First-principles data

formula & case & method & remark & barrier height referenced to the adsorbed state [eV] & transition-state energy relative to the separated reactants [eV] & energy barrier of the reverse surface reaction, from adsorbed products [eV] & E_a,overall incl. desorption (largest energy increase from any state to a later one) [eV] \\
\hline
OH-terminated α-cristobalite SiO2(101), 4.9 single SiOH/nm² & reaction O-SiH2(NEt2)* + O → O-SiH(NEt2)* + OH (hydrogen abstraction by a radical; following O-H* + SiH2(NEt2)2 → O-SiH2(NEt2)* + HNEt2; the grafted Si is bonded to one O of the surface), 1.63 nm² slab cell & RPBE//r2SCAN+rVV10 & not checked against measurements; a lower path may exist; a spin crossing wasn't calculated; the path was followed in a higher electronic state; the saddle may be that of another motion & -0.03 & 0.07 & 6.15 & 5.41 \\